Simulation summary

* amorphous Hf$_{0.7}$B$_{0.3}$O$_{1.85}$/ML WSe$_{2}$ interface: r2SCAN with hybrid band edges (remark: a learned potential made the glass; this method failed its lab check) electron barrier 1.556 eV, hole barrier 3.497 eV
* TaCr$_{2}$/Si(001): r2SCAN with HSE06 band edges (remark: this method failed its lab check) electron barrier 0.53 eV, hole barrier 0.59 eV
* Ti3Au on H-terminated diamond(001): r2SCAN with HSE06 band edges (remark: this method failed its lab check) electron barrier 4.06 eV, hole barrier 1.24 eV
* YCu$_{5}$/O-terminated diamond(001): r2SCAN with HSE06 band edges (remark: this method failed its lab check) electron barrier 4.81 eV, hole barrier 0.49 eV
* Ca/diamond(111): r2SCAN with HSE06 band edges (remark: this method failed its lab check) electron barrier 4.00 eV, hole barrier 1.30 eV
* HoAs(100)/BAs(110) interface: r2SCAN+rVV10 with HSE06 band edges (remark: this method failed a lab check: a barrier's change between two metals on one substrate; 4f levels left out) electron barrier 1.19 eV, hole barrier 0.57 eV
* LaRu$_{2}$/CdZnTe$_{2}$(001): r2SCAN with HSE06 band edges (remark: this method failed its lab check) electron barrier 0.04 eV, hole barrier 1.44 eV
* Ni$_{2}$Si(001)/Bi$_{2}$Ti$_{4}$O$_{11}$(100) interface: r2SCAN+rVV10 with HSE06 band edges (remark: this method failed a lab check: a barrier's change between two metals on one substrate) electron barrier 0.35 eV, hole barrier 3.21 eV
* Pd$_{5}$B$_{2}$(201)/Zr$_{3}$GeO$_{8}$(103) interface: r2SCAN+rVV10 with HSE06 band edges (remark: this method failed a lab check: a barrier's change between two metals on one substrate) electron barrier 1.75 eV, hole barrier 3.97 eV
* Ti$_{5}$Si$_{3}$(10$\bar{1}$1)/ZrSe$_{3}$(001) interface: r2SCAN+rVV10 with HSE06 band edges (remark: this method failed a lab check: a barrier's change between two metals on one substrate) electron barrier -0.02 eV, hole barrier 0.97 eV
* Cd(0001)–scheelite-type CaMoO$_{4}$(001) interface: r2SCAN+rVV10 with HSE06 band edges electron barrier 0.52 eV
* NiB/GaN(0001): r2SCAN with HSE06 band edges (remark: this method failed its lab check) electron barrier 1.24 eV, hole barrier 1.91 eV